Crystal & Symmetry & Case & Theory & Remark & Theoretical energy gap [eV] & experiment \\
\hline
Pb$_{4}$GeS$_{3}$Se$_{2}$ & I4mm, no. 107 & - & TASK & - & 1.4 & - \\
zinc telluride & - & +4.5% [001]/[110] shear strain & hybrid DFT (HSE06) & - & 2.1 & unstrained ZnTe (F-43m): band gap = 2.26 eV (298 K) \\
HfK$_{2}$Cl$_{2}$I$_{4}$ & C2/m, no. 12 & uniaxially strained by +2.4% along [001] & evGW@r2SCAN & - & 5.1 & - \\
Zn$_{4}$CsP$_{2}$As & P4/mmm, no. 123 & cell parameters taken from CsCd$_{4}$P$_{2}$As & DFT (r2SCAN) & - & 0.0 & - \\
Cu2HgSiSe4 & I-42m & - & DFT (PBEsol) & - & 0.0 & - \\
B$_{4}$PAsSb$_{2}$ & Amm2, no. 38 & -1.5% (010) biaxial strain & MS2 & - & 0.8 & - \\
SnCd$_{4}$S$_{5}$ & Imm2, no. 44 & - & DFT (LDA) & - & 1.1 & - \\
CuAl2-type CuIn$_{2}$ & I4/mcm, no. 140 & +4.5% [001]/[100] shear strain & HISS & - & 0.0 & - \\
Al$_{4}$Te$_{3}$SeAt$_{4}$ & P1, no. 1 & at a pressure of 1 GPa & DD-PBE0 & - & 2.1 & - \\
CaMnRhP2 & I-4m2 & - & optB86b-vdW & - & 0.0 & - \\
In$_{3}$CuIrTi$_{3}$ & P$\bar{6}$, no. 174 & - & hybrid DFT (HSE06) & - & 0.0 & - \\
Ni$_{2}$NbTa & P4/mmm, no. 123 & - & HSE12s & - & 0.0 & - \\
NiMn$_{2}$CoFe$_{2}$ & P4mm, no. 99 & - & hybrid DFT (HSE06) & doubtful: it relaxed to a cell whose proportions differ from the given one's by over 8% & 0.0 & - \\
RhAsSe & P2$_{1}$3, no. 198 & +0.75% (111) biaxial strain & DFT (PBEsol) & - & 0.8 & - \\
BaLi$_{2}$S$_{2}$ & I4/mmm, no. 139 & - & PBEsol+D3 & - & 1.7 & - \\
BAl$_{4}$PSb$_{4}$ & R3m, no. 160 & - & r2SCAN+SOC & doubtful: the gap is so narrow that the bands may be crossed or inverted & 0.0 & - \\
Zn$_{2}$Mg$_{2}$CdS$_{2}$Te$_{3}$ & Cm, no. 8 & - & hybrid DFT (HSE06) & - & 2.1 & - \\
coesite (SiO2) & C2/c & +1% biaxial strain in the (010) plane & DFT (r2SCAN) & - & 6.4 & unstrained SiO2 (amorphous, fused silica): band gap = 9.0 eV (298 K) \\
K$_{4}$H$_{3}$F & I4/mmm, no. 139 & - & HISS & - & 5.3 & - \\
PtCs$_{2}$S$_{2}$ & Immm, no. 71 & - & DFT (LDA) & - & 1.1 & - \\
MgAg2GeS4 & I-4 & - & RS-DDH+SOC & - & 2.6 & - \\
alpha-elemental boron & - & -1.2% (0001) biaxial strain & hybrid DFT (HSE06) & - & 1.9 & unstrained B (β-rhombohedral, R-3m): band gap = 1.56 eV \\
Zn4Se3Te & Pmm2 & +5.4% shear strain between [100] and [001] & hybrid DFT (HSE06) & - & 2.1 & - \\
BaMg$_{2}$SbBi & P3m1, no. 156 & - & GLLB-SC & - & 1.7 & - \\